{"formula": "Σ9 (114)[1-10] symmetric tilt grain boundary in bcc Nb", "xc": "DFT-r2SCAN", "remark": "not checked against measurements; a lower structure may exist", "separation work [J m⁻²]": 3.89}
{"formula": "symmetric Σ33 [1-10] (225) tilt GB of fcc-Rh", "xc": "DFT-r2SCAN", "remark": "not checked against measurements; a lower structure may exist; the work of separation may be too high; may not be converged", "separation work [J m⁻²]": 4.36}
{"formula": "the Σ3 (331)/(5 5 11)[1-10] asymmetric tilt grain boundary in diamond-cubic Si", "xc": "DFT-PBEsol", "remark": "not checked against measurements; may not be converged", "separation work [J m⁻²]": 2.81}
{"formula": "the Σ19 (32-50)[0001] symmetric tilt grain boundary in hcp Zr", "xc": "DFT-r2SCAN", "remark": "not checked against measurements; r2SCAN puts another bulk phase lower; a lower structure may exist; the work of separation may be too high; may not be converged; may depend on the cell's size", "separation work [J m⁻²]": 3.13}
{"formula": "the (32-52) twin boundary in WC-type MoP", "xc": "RPBE", "remark": "not checked against measurements", "separation work [J m⁻²]": 2.72}
{"formula": "the (10-14) twin boundary in corundum Al2O3", "xc": "DFT-HSE06", "remark": "not checked against measurements", "separation work [J m⁻²]": 2.50}
{"formula": "asymmetric Σ3 [1-10] tilt boundary joining the (77-8) and (-1-14) planes of two body-centred cubic tantalum grains", "xc": "DFT-r2SCAN", "remark": "not checked against measurements; the work of separation may be too high; may not be converged", "separation work [J m⁻²]": 5.36}
{"formula": "(112)[1-10] symmetrical tilt grain boundary in C11b WSi2", "xc": "RPBE", "remark": "not checked against measurements", "separation work [J m⁻²]": 2.89}
{"formula": "the (30-32)[1-210] symmetric tilt grain boundary in hcp Ru", "xc": "DFT-PBEsol", "remark": "not checked against measurements", "separation work [J m⁻²]": 5.35}
{"formula": "junction of two C40-phase TaSi2(0001) electrodes separated by a layer of F with an areal density of 6.7 atoms nm⁻²", "case": "stacking from bottom to top, close-packed rows parallel", "xc": "RPBE", "remark": "the same calculation in r2SCAN missed its lab check; an idealized interface; the parted faces rebuild", "separation energy per unit area at the weakest plane [J m⁻²]": 0.73}
{"formula": "Σ73 (661)[1-10] symmetric tilt grain boundary in fcc Cu", "xc": "DFT-PBEsol", "remark": "not checked against measurements", "separation work [J m⁻²]": 3.18}
{"formula": "CsCl-type NiAl(110)/3.4 Cl atoms per nm²/CsCl-type NiAl(110) junction", "case": "stacking from bottom to top, close-packed rows parallel", "xc": "RPBE", "remark": "the same calculation in r2SCAN missed its lab check; an idealized interface; a lower structure may exist", "separation energy per unit area at the weakest plane [J m⁻²]": 1.39}
{"formula": "(111)[1-10] symmetrical tilt grain boundary in C11b MoSi2", "xc": "DFT-PBEsol", "remark": "not checked against measurements", "separation work [J m⁻²]": 3.37}
{"formula": "the Σ59 (7-13)[11-2] symmetric tilt grain boundary in rock-salt TaC", "xc": "DFT-PBEsol", "remark": "not checked against measurements", "separation work [J m⁻²]": 3.44}
{"formula": "Fe (bcc) Sigma 11 CSL grain boundary (symmetric tilt, plane (113), rotation axis [1-10])", "xc": "RPBE", "remark": "not checked against measurements", "separation work [J m⁻²]": 3.25}
{"formula": "Σ29 (423)[11-2] symmetric tilt grain boundary in CsCl-type RhAl", "xc": "DFT-PBEsol", "remark": "not checked against measurements", "separation work [J m⁻²]": 3.28}
{"formula": "Σ43 (335)[1-10] symmetric tilt grain boundary in CsCl-type IrAl", "xc": "DFT-PBEsol", "remark": "not checked against measurements", "separation work [J m⁻²]": 3.69}
{"formula": "symmetric Σ13 (510) [001] tilt boundary in BCC tungsten", "xc": "DFT-PBEsol", "remark": "not checked against measurements", "separation work [J m⁻²]": 6.09}
{"formula": "the bcc Mo(110) / 12.5 F atoms per nm² / bcc Mo(110) junction", "case": "listed from the bottom up, close-packed rows parallel", "xc": "DFT-r2SCAN", "remark": "this method missed its lab check; an idealized interface; a lower structure may exist", "separation energy per unit area at the weakest plane [J m⁻²]": 0.90}
{"formula": "(0001) TB in WC (WC type)", "xc": "DFT-r2SCAN", "remark": "not checked against measurements", "separation work [J m⁻²]": 9.18}
{"formula": "Hf (hcp) bicrystal with a (10-12) symmetric tilt boundary, rotation axis [1-210]", "xc": "DFT-r2SCAN", "remark": "not checked against measurements", "separation work [J m⁻²]": 3.71}
{"formula": "Σ55 (756)[11-2] symmetric tilt grain boundary in fcc Ir", "xc": "DFT-PBEsol", "remark": "not checked against measurements", "separation work [J m⁻²]": 4.27}
{"formula": "the (-111) twin boundary in monoclinic ZrO2", "xc": "DFT-PBEsol", "remark": "not checked against measurements; may depend on the cell's size", "separation work [J m⁻²]": 1.37}
{"formula": "Σ31 (651)[-111] symmetric tilt grain boundary in rock-salt TiN", "xc": "DFT-PBEsol", "remark": "not checked against measurements", "separation work [J m⁻²]": 2.66}